Computed values

monoclinic Zr4I8BrCl3 (No. 8) / r2SCAN+D3(BJ) / alloy formation enthalpy from the Amm2 parent compounds ZrI2Cl and ZrI2Br 0.103 meV per atom